1. Hf5N4 in I4/m, -3.6% biaxial strain in the (110) plane: CHGNet 0.3.0 (machine-learned potential) energy relative to the unstrained cell 35.12 meV/atom, mean in-plane stress, positive in tension -12.67 GPa
2. AuIn2 in Pnma, +2% biaxial strain parallel to (010): PET-MAD-S 1.6 (machine-learned potential) energy relative to the unstrained cell 3.695 meV/atom, mean in-plane stress, positive in tension 1.228 GPa
3. β-aluminum titanate in Cmcm, -1% uniaxial deformation along [001]: MACE-MPA-0 (machine-learned potential) energy relative to the unstrained cell 0.633 meV/atom, uniaxial stress, positive in tension -1.956 GPa
4. Ca3SiO in Imma, -1% uniaxial deformation along [100]: LDA energy relative to the unstrained cell 0.865 meV/atom, uniaxial stress, positive in tension -1.425 GPa